Computed values

HSE06 on r2SCAN geometries run on amorphous In-Ga-Zn-O (In:Ga:Zn = 1:1:2), In atom (bonded to 6 O; 2.82 Å from the defect) at interstitial H (charge -1; as a hydroxyl; nearest metals Zn at 2.5 Å, Zn at 2.6 Å, Zn at 2.6 Å, Zn at 2.6 Å and In at 2.7 Å) (remark: such values missed their lab check, which had only other elements; a learned potential made the glass; it may ionize in a larger cell; metals trap two of the electrons, and in HSE06 such forms are almost never as stable as charge +1; includes a lasting rearrangement of the glass) finished: ¹¹⁵In NQCC (C_Q) = -291 MHz
PBEsol run on a-SiO2 surface at a coverage of 4.1 OH/nm², band of the rock of CH2 bonded to two C (mixed with the rock of CH3 bonded to C; one mode per cell) at the reacting site before the step O-H* + O-Ru(EtCp)* → (O)2Ru* + EtCpH (earlier: Ru(EtCp)(dmpd) binds at O-H and loses dmpd as Hdmpd; dmpd = 2,4-dimethylpentadienyl), cell covering 1.5 square nanometres (remark: not checked against measurements; one small patch, and a learned potential made the glass) finished: IR intensity per cell with the field normal to the surface = 0.5 km/mol
r2SCAN run on amorphous In-Ga-Zn oxide (In:Ga:Zn = 3:2:1), Ga atom (neighbours O at 1.86, 1.88, 1.94 and 2.10 Å; H at 1.63 Å; nearest metal Zn at 3.12 Å; 1.63 Å from the defect) at an O vacancy holding one H (charge +1; as H on metal; the missing O was bonded to 1 In, 2 Ga and 1 Zn; nearest metals Ga at 1.8 Å, In at 2.0 Å, Ga at 2.6 Å, Zn at 3.1 Å and Ga at 3.2 Å) (remark: such values missed their lab check; a learned potential made the glass) finished: gallium-71 quadrupolar coupling C_Q = -9.5 MHz, asymmetry parameter η of the electric field gradient tensor = 0.40
r2SCAN run on SnS-type monolayer of SnGeTe2 (Ge and Te above, Sn and Te below), in a form that is relaxed from a start with the two planes slid opposite ways, and the metals close together between the chalcogens, on the polar form's lattice (remark: not checked against measurements) finished: total energy with respect to the polar structure = -13.68 meV per 4-atom cell
r2SCAN run on Ca at the Σ5 (210)[001] symmetric tilt grain boundary in bcc Mo, substituting on the most compressed Mo site, one solute atom per 0.89 nm² (remark: this method missed its lab check) finished: solute segregation energy, referenced to a substitutional site in bulk Mo (negative values favour segregation) = 0.17 eV
HSE06 (partly with r2SCAN force constants) + T-matrix and Boltzmann transport run on monoclinic ZrO2, H(i), defect charge +1, concentration 1e20 cm⁻³, carrier-phonon scattering not included (remark: the same calculation in r2SCAN missed its lab check on dopants that give free carriers; the defect's scattering is probably a little low; the host's anharmonic force constants fit less well than usual) finished: average defect scattering rate of 1.5 THz phonons from the force-constant difference alone = 0.31 ns⁻¹, average defect scattering rate of 2 THz phonons from the force-constant difference alone = 0.88 ns⁻¹, average defect scattering rate of 4 THz phonons from the force-constant difference alone = 25 ns⁻¹, average defect scattering rate of 6 THz phonons from the force-constant difference alone = 41 ns⁻¹, average defect scattering rate of 8 THz phonons from the force-constant difference alone = 60 ns⁻¹
r2SCAN+rVV10 run on ZrO2 with the monoclinic P21/c structure, Ba acceptors on 6.25% of the cation sublattice, O-site vacancies (3.12%) providing charge compensation, in-plane cell vectors of the polar phase's (001) plane scaled by -2% biaxial strain, own orientation of lowest energy, one special quasi-random Zr30Ba2O62 cell (remark: not checked against measurements) finished: energy above the polar Pca2_1 film = -5.6 meV per formula unit
ωB97M-V//PBE0-D3(BJ) run on gas-phase reaction InBr3(py) → InBr3 + pyridine, py: pyridine (remark: this method missed its lab check) finished: Gibbs energy change on reaction at 700 K and 1 bar = 10 kJ/mol
HSE06 run on substitutional Fe on the Mo site next to Te vacancy in freestanding 2H-MoTe2 monolayer (remark: not checked against measurements) finished: E_bind (positive if bound) for neutral pair from neutral constituents = 1.32 eV
r2SCAN run on N3 Nb4 (I4/mmm), Ag(Nb), lowest-energy inequivalent site (remark: not checked against measurements) finished: solution energy of Ag relative to bulk Ag and bulk Nb = 3.33 eV
r2SCAN run on rhombohedral LaAlO3, vanadium dopant on an Al site finished: local magnetic moment on the V atom in charge state -1, within its PAW sphere = 2.40 μB
r2SCAN+rVV10 run on bare Co(0001), O atom (bonded to C, and to 3 Co of the surface) of intact adsorbed butanal, coverage 1.19 per nm² finished: O–C bond length = 1.37 Å, shortest O–Co bond length to the surface = 2.00 Å, maximum bond length r_max(O–Co_surf) = 2.07 Å, vertical position with respect to the top non-H surface atom prior to adsorption = 1.5 Å